First-principles data

| formula | symmetry | system | functional | remark | result | measured |
|---|---|---|---|---|---|---|
| MgCu4P2 | C2/m | - | DFT (PBEsol) | - | lattice constant a 6.848 Å; lattice constant b 3.958 Å; lattice constant c 7.299 Å; density 6.020 g/cm³; mean distance to the nearest neighbour 2.380 Å; mean distance from Mg to its 14 nearest neighbours 2.891 Å | - |
| tetragonal Mg2PdH4 | I4/mmm, no. 139 | - | DFT (PBEsol) | doubtful: it relaxed to a cell whose proportions differ from the given one's by over 8% | volume 8.9 Å³/atom | - |
| monoclinic AlGaSSe2 | Cc, no. 9 | - | PET-MAD-S 1.6 (machine-learned potential) | - | energy of formation -0.92 eV/atom | - |
| rhombohedral InGa2AlO6 | R-3, no. 148 | - | DFT (PBEsol) | - | mean electron mass 0.26 m_e | - |
| V6AlSn | Pm-3 | In substituting for Al, 1 in 4 | WC | - | density of states within about 0.4 eV of the Fermi level 1.375 states/eV per atom | - |
| orthorhombic AlB2PAs2(100) slab | Imm2, no. 44 | 7.0 Å thick | HSE12s | - | ionization energy 5.97 eV | - |
| monoclinic BaAg6In6 | C2/m, no. 12 | neutral barium on the indium site (Ba_In) (site 1 of 3), periodic cell with 26 atoms | r2SCAN meta-GGA | - | mean outward shift of the defect site's first shell of neighbours 0.124 Å; largest shift of a host atom 0.246 Å | - |
| Sr2Rh3Sb4 | Fmmm | (001) surface, 6.6 Å film | DFT (PBEsol) | - | surface energy 0.38 J/m2 | - |
| tetragonal ScFe4P2 | P4_2/mnm, no. 136 | - | r2SCAN meta-GGA | doubtful | volume 13.1 Å³/atom | - |
| cubic barium fluosilicate(110) slab | Fm-3m, no. 225 | 15.1 Å thick | r²SCAN+D4 | - | surface energy 0.56 J/m2 | - |
| monoclinic Ge5Si | P2_1, no. 4 | neutral germanium vacancy (V_Ge) (site 4 of 5), in the silicon-rich limit, using a cell of 24 atoms | HSE06 hybrid DFT | doubtful: it includes the strain energy of another functional's geometry | defect formation energy 2.89 eV | - |
| MoO3 | P4/nmm | - | WC | - | energy of formation -1.95 eV/atom | MoO3 (Pnma): formation enthalpy = -755 kJ/mol (298 K) |
| hexagonal Hf6Si2P(10-10) slab | P-62m, no. 189 | 18.6 Å thick | r²SCAN+SOC | - | work function 3.95 eV | - |
| cubic Hf2MoPd | Fm-3m, no. 225 | neutral palladium on the molybdenum site (Pd_Mo), periodic cell with 32 atoms | r²SCAN+SOC | - | density of states within about 0.4 eV of the Fermi level 0.583 states/eV per atom | - |
| tetragonal BPSe4 | I-4, no. 82 | neutral selenium on the boron site (Se_B), periodic cell with 30 atoms | HSE06 hybrid DFT | - | theoretical gap between filled and empty levels 0.680 eV | - |
| tetragonal BSi2P | I-42d, no. 122 | antimony dopant on a phosphorus site (Sb_P), on 1 of 16 sublattice sites | DFT-LDA | doubtful: it includes the strain energy of another functional's geometry | substitution energy 1.92 eV | - |
| orthorhombic TiMo2Ge6 | C222, no. 21 | arsenic dopant on a germanium site (As_Ge) (next to 5 Ge, 2 Mo and 3 Ti), on 1 of 24 sublattice sites | vdW-DF2 | - | density of states within about 0.4 eV of the Fermi level 0.434 states/eV per atom | - |
| tetragonal FeRhCo2 | I-4m2, no. 119 | - | r2SCAN meta-GGA | - | energy of formation -0.04 eV/atom | - |
| orthorhombic AlZn5SeTe5 | Aem2, no. 39 | middle impurity pair | HSE06 hybrid DFT | - | theoretical widest gap near the Fermi level 1.560 eV; theoretical gap between filled and empty levels 0.000 eV | - |
| trigonal Zr6RuBi2 | P31m, no. 157 | titanium dopant on a zirconium site (Ti_Zr) (13-fold site), on 1 of 18 sublattice sites | r2SCAN meta-GGA | - | substitution energy 0.65 eV | - |
| tetragonal La5GeSe4 | I4/m, no. 87 | neutral interstitial hydrogen (H_i), periodic cell with 30 atoms | r²SCAN+rVV10+SOC | - | density of states within about 0.4 eV of the Fermi level 0.442 states/eV per atom | - |
| trigonal Fe2Co(10-10) slab | P-3m1, no. 164 | 6.9 Å thick | r2SCAN meta-GGA | - | work function 4.29 eV | - |
| Al7N2As5 | Cm | Si substituting for As (site 3 of 3), 1 in 10 | SevenNet-0 (machine-learned potential) | - | substitution energy 1.23 eV | - |
| Ge2SeTe | Pmc21 | sheet, 2 layers | r²SCAN+rVV10 | doubtful | electron affinity 3.61 eV | - |